Q: What does transition-state theory on r2SCAN+rVV10 (no better than guessing on published processes) give for the initial uptake of MoCl5 after the inhibitor 1-hexyne (100 Pa; a layer with a one-molecule gap in each cell wherever it stays) on bare W(110) vs. amorphous Si3N4, NH2 and NH densities 4.3 and 4.3 nm⁻² (precursor partial pressure 10 Pa) (remark: this method missed its lab check on sticking probabilities; first steps on ideal surfaces, not a film's selectivity; one patch of a glass that a learned potential made; the limits are for a further step that takes 1 s or no time; the slab has a lower form; this approach missed its lab check on selectivity; uptake on Si3N4 may be too high; uptake on W(110) is rough)?
A: The lower bound on the uptake rate on W(110) relative to that on Si3N4 at 250 °C, as log10 is -9.2, the lower bound on the uptake rate on W(110) relative to that on Si3N4 at 400 °C, as log10 is -11.1, the lower bound on the uptake rate on W(110) relative to that on Si3N4 at 550 °C, as log10 is -11.8, the upper end of the range of log10(rate on W(110) / rate on Si3N4) for uptake at 250 °C is 0.0, the upper end of the range of log10(rate on W(110) / rate on Si3N4) for uptake at 400 °C is -0.2 and the upper end of the range of log10(rate on W(110) / rate on Si3N4) for uptake at 550 °C is -0.5.